1. monoclinic PtPdGeSi (Pm, No. 6), +1% biaxial strain in the (001) plane: DFT-PBEsol near-Fermi-level density of states (DOS, window half-width ≈ 0.2 eV) 0.246 states/eV per atom, energy difference ΔE with respect to the unstrained lattice 1.886 meV atom⁻¹, mean in-plane stress σ∥ (positive = tensile) 2.158 GPa
2. orthorhombic TiB (Pnma, No. 62), +1.6% biaxial strain in the (001) plane: AM05 near-Fermi-level density of states (DOS, window half-width ≈ 0.2 eV) 0.507 states/eV per atom
3. orthorhombic FeMgLi2F7 (Ima2, No. 46): PBE+U net magnetic moment μ 0.46 μ_B/atom
4. tetragonal Al12MoCrTi2 (P4/mmm, No. 123), +0.75% uniaxial strain along [100]: MACE-MPA-0 (machine-learned potential) average volume per atom 15.0 A^3/atom
5. monoclinic V2Nb3TaC6 (C2/m, No. 12), +1.6% uniaxial strain along [010]: DFT-PBEsol longest Nb–neighbour distance in the first coordination sphere 2.259 Å, mean lateral strain ε_lat -0.376 %
6. hexagonal Co2FeK3F9 (P63/mmc, No. 194): PBE+U a 5.961 Å, cell parameter along the c axis 14.52 Å
7. NbWMo2Se8 (Imm2): PBE+D3(BJ) near-Fermi-level density of states (DOS, window half-width ≈ 0.4 eV) 0.262 states/eV per atom
8. orthorhombic AlSc2YN4 (Cccm, No. 66): DFT-PBE formation enthalpy -1.50 eV per atom